[harmonic transition-state theory on RPBE//rev-vdW-DF2] the reaction MoBr4* → MoBr3* + Br* on Mo(110) precovered with 5.3 Br per nm², 1.12 nm² cell (remark: the layer rearranges into a higher form than its reference, and a lower one may exist; the barrier may be too high, as the path starts above the reactants' lowest state; no saddle, and the path may rise further): common logarithm of the rate constant of the back reaction in s⁻¹ per site, at 300 °C and unit coverages = 0.3